Calculations on B5O3N3 in Ama2 (temperature: 1600) with PET-MAD corrected by r2SCAN, by classical dynamics yield a linear thermal expansivity α averaged over 300–1600 K in molecular dynamics with a DFT-corrected ML force field of 26.7 10⁻⁶/K.